First-principles data

V_O–2F complex near the interface of a-HfO2 on a-InGa3Zn2O8 (1.0 Å into the amorphous HfO2 from interface 1) was studied in HSE06 (remark: one site in one model; includes a wider rearrangement of the stack; a lower structure may be missing; not checked against measurements), where its E_B (bound if positive) relative to 2 separate interstitial F atoms at 4.0 Å in a-HfO2, for E_F = E_VBM(a-InGa3Zn2O8) equals 4.27 eV and its interstitial-F binding energy (positive if bound) relative to 2 separate F_i 4.0 Å into amorphous HfO2, Fermi energy at the a-InGa3Zn2O8 gap center equals 2.19 eV.